Simulation summary

Q: What does r²SCAN give for PdAuAgSn2 (space group P3m1)?
A: The formation energy is -0.11 eV/atom.

Q: What does GGA-PBEsol give for SrHg2P2 (space group P-3m1)?
A: The formation energy is -0.42 eV/atom.